crystal; case; functional; remark; ¹⁷O QCC (C_Q) [MHz]; asymmetry parameter of the nuclear quadrupole interaction
amorphous oxide with a metal composition of In:Ga:Zn = 1:2:1; "O atom (bonded to 2 Ga and 1 Zn; 3.34 Å from the defect) at an O vacancy (charge 0; the missing O was bonded to 2 In and 1 Ga; nearest metals Zn at 1.5 Å, Ga at 1.8 Å, In at 2.2 Å, In at 2.4 Å and In at 3.7 Å)"; r2SCAN meta-GGA; "such values missed their lab check; a learned potential made the glass"; 4.95; 0.44